First-principles data

- reaction Ru(Cp)* + O* → Ru* + cyclo[CH(O)CHCHCHCH]* on Ru(0001): rev-vdW-DF2 (remark: the saddle is only one stage's, and another may be higher; DFT didn't follow the whole path) Ru–C distance in the transition state, breaking bond 2.31 Å, C–O distance in the transition state, forming bond 1.48 Å, ν‡ (magnitude of the imaginary frequency, fixed slab) 126 cm-1, q_ads(TS), net Bader charge -0.89 e, ZPE(TS) − ZPE(reactant state) -0.09 eV
- gaseous FeH(CO)2, name: dicarbonylhydridoiron: ωB97M-V//ωB97X-D3(BJ) (remark: a ground state's spin is unsure) spin multiplicity of the lowest electronic state 4